DFT results

a free-standing (112) film of 8 cation layers cut from tetragonal (P42/nmc) Hf0.5Zr0.5O2, indexed on a 3.6 × 3.6 × 5.2 Å cell, Hf and Zr in alternate planes, bare / r²SCAN+rVV10 (remark: not checked against measurements) / relative energy of the parent bulk polymorph, referenced to bulk monoclinic P21/c: 94.9 meV per cation
slab model of the orthorhombic Pca21 HfO<sub>2</sub> (010) surface (free-standing, 2 cation layers), polarization along c, fluorine substituted for oxygen 2:1 on both surfaces, 2 O replaced per surface per 26 Å² cell / one-shot HSE06 on r²SCAN+rVV10 orbitals and geometries (remark: not checked against measurements) / relative energy of the parent bulk polymorph, referenced to bulk monoclinic P21/c: 71.9 meV per cation
slab model of the orthorhombic Pca21 ZrO<sub>2</sub> (001) surface (free-standing, 6 cation layers), polar c axis, 2 H<sub>2</sub>O adsorbed on each surface per 27 Å² cell, surfaces labeled by the as-cut polarization / PBEsol on r²SCAN+rVV10 geometries (remark: not checked against measurements) / relative energy of the parent bulk polymorph, referenced to bulk monoclinic P21/c: 52.3 meV per cation